Computed values

With DFT (r2SCAN), we obtain for an O atom (bonded to 1 Ga and 3 Zn; 3.05 Å from the defect) at an O vacancy holding two H (charge 0; as two H on metals; the missing O was bonded to 2 In, 1 Ga and 1 Zn; nearest metals Ga at 1.7 Å, Zn at 2.0 Å, In at 2.2 Å, In at 2.6 Å and Zn at 3.3 Å) in a-InGaZnO₄ cooled at a rate of 3 × 10¹² K/s (remark: such values missed their lab check; a learned potential made the glass) a quadrupole coupling C_Q of ¹⁷O of 2.42 MHz and a field-gradient asymmetry η of 0.65.